First-principles data

| crystal | symmetry | method | E_f [eV atom⁻¹] |
|---|---|---|---|
| hexagonal Al2BaSb2 | No. 194 | r²SCAN+rVV10 | -0.6 |